Calculated properties

a-ZrO2-coated a-Al2O3, O atom (bonded to 3 Al at 1.72 to 1.82 Å; 2.3 Å from the defect's centre; 2.6 Å into the amorphous Al2O3 from the interface) at an O vacancy (charge 0; 4.2 Å into the amorphous Al2O3 from the interface) in a stack | HSE06 ΔSCF (remark: atoms' shifts narrowly missed their lab check; one small model of the interface; includes this model's interface dipole) | ΔEB(O 1s) referenced to the average line position inside the a-ZrO2 layer without the defect 1.00 eV